Calculations on Ni$_{3}$Sn$_{2}$Sb [Cmcm, #63] with r2SCAN+rVV10 yield a mean density of states in a window of roughly ±0.4 eV centred on E$_{F}$ of 0.454 states/eV per atom. With r2SCAN, we obtain for Ti$_{2}$CrGa$_{2}$ [P4/mbm, #127] an E$_{f}$ of -0.33 eV/atom. With r2SCAN, we obtain for an indium substitutional on lead (InPb) in PbHg$_{3}$Te$_{4}$ [P$\bar{4}$3m, #215] (1 of 4 replaced) an a-axis length of 6.731 Å, a ⟨d⟩ from the doped site to its 4 NNs of 2.837 Å and a relative change in volume per atom of -1.351 %. With WC, we obtain for the SrRhGa$_{3}$(1 0 0) surface [I4mm, #107] (film thickness 6.5 Å) (remark: doubtful: it includes the strain energy of another functional's geometry) a surface energy per unit area of 1.01 J m-2. With PBEsol, we obtain for Nb substituting for Mo in a sheet of MoTe2 (1 in 12) a work function Φ of 5.00 eV. With r2SCAN+D3(BJ), we obtain for a freestanding sheet of ordered W$_{0.5}$Mo$_{0.5}$S$_{1.5}$Se$_{0.5}$ [Cm, #8] (3-layer stack) a cleavage energy of 0.49 J m-2. Calculations on SrLaCu$_{2}$As$_{2}$ [P$\bar{3}$m1, #164] with PET-MAD-S 1.6 (machine-learned potential) yield an incompressibility of 67 GPa. Calculations on LaNiGa [P63/mmc] with LDA yield a mean density of states in a window of roughly ±0.2 eV centred on E$_{F}$ of 0.987 states/eV per atom. With HSE06, we obtain for the (010) surface of Pt5PdGe2Si [Amm2] (22.8 Å film) a calculated VBM–CBM gap of 0.00 eV. With HSE06, we obtain for the (010) surface of SrHOI [Pnma] (10.5 Å film) a CBM depth below vacuum of 1.54 eV. Calculations on the Rb$_{2}$GeClBr$_{3}$(1 0 0) surface [Immm, #71] (film thickness 7.8 Å) with HSE06 yield a CBM depth below vacuum of 2.87 eV. With r2SCAN, we obtain for a neutral Na vacancy in NaHSe [Ama2] (24-atom cell, from the pure elements) a defect formation enthalpy ΔH$_{f}$ of 3.70 eV.